First-principles data

Compound; Symmetry; Theory; Volume [Å³/atom]
CaBeH4; I41/a; r2SCAN; 9
Pd6Si2P; P-6; BEEF-vdW; 15
Ti2MoSn; P4/mmm; r2SCAN; 17
Au2PbU; I4/mmm; r2SCAN; 23